DFT results

With r²SCAN+rVV10, we obtain for Pm-3m ScPt(110) on Pmc21 AlInN2(100) [wurtzite (11-20)] (remark: this method failed a lab check: work of separation) a work of separation of 3.52 J/m^2.

Calculations on R-3c LaAlO3(01-12) on P-3m1 CaMg2As2(0001) with r²SCAN+rVV10 yield a shortest interfacial contact distance of 1.93 Å.

With r²SCAN+rVV10, we obtain for 1L GeSe contacted by Co(0001) (remark: the sheet didn't stay whole) an unrelaxed work of separation W$_{sep}$ of 2.66 J/m^2, an interlayer spacing at the contact of 2.05 Å, a WF of the contact of 5.03 eV and a change in vacuum level upon adsorption of the 2D material of -0.484 eV.

With r²SCAN+rVV10, we obtain for SnS on WTeS an areal binding energy of 19.5 meV/Å^2, a d$_{int}$ of 3.27 Å and an interfacial dipole step ΔV of -0.150 eV.